Calculated properties

RhCoAcO6 [No. 149] by r2SCAN+U -> Co-site μ_spin magnitude (incl. SOC) 0.19 μ_B, Rh-site μ_spin magnitude (incl. SOC) 1.04 μ_B, O-site μ_spin magnitude (incl. SOC) 0.20 μ_B